We ran DFT-r2SCAN on HfTiC2 (space group Pmmn) and found that its mean atomic volume is 11.4 Å³/atom.
We ran DFT-r2SCAN on orthorhombic H3Na2Rb (space group Immm, No. 71) and found that its mean atomic volume is 18.3 Å³/atom.
We ran DFT-PBEsol on Y4Au3Li (space group P4/mmm) (+1.2% biaxial strain in the (001) plane) and found that its mean atomic volume is 23.2 Å³/atom.
We ran DFT-r2SCAN on tetragonal CsGa2LiS4 (space group I-4, No. 82) and found that its mean atomic volume is 25.3 Å³/atom.
We ran PET-OMat-S (machine-learned potential) on rhombohedral Co3GaSc2 (space group R-3m, No. 166) (+0.5% uniaxial deformation along [1-100]) and found that its mean atomic volume is 14.3 Å³/atom.
We ran DFT-PBEsol on monoclinic AsCd2P3Si2 (space group C2, No. 5) and found that its mean atomic volume is 21.5 Å³/atom.
When cubic Cu3LiS4Ti (space group P-43m, No. 215) is calculated with PET-MAD-S 1.6 (machine-learned potential), the mean atomic volume is 18.3 Å³/atom.
We ran vdW-DF3-opt1 on hexagonal Al3AuSi2Zr3 (space group P-62m, No. 189) and found that its mean atomic volume is 17.3 Å³/atom.